* GaN, Mn on the Ga site adjacent to O on the N site, charge +1, spin 2, about Cs symmetry, nucleus: Mn with 3 N at 1.93 to 1.94 Å and 1 O at 2.15 Å, part of the defect and with the most spin: HSE06 (remark: transition-metal guests' couplings missed their lab check; the orbital term is left out, and may be large) A_iso(⁵⁵Mn) -67.7 MHz, ⁵⁵Mn dipolar HFC constant (A∥ − A_iso)/2 22.2 MHz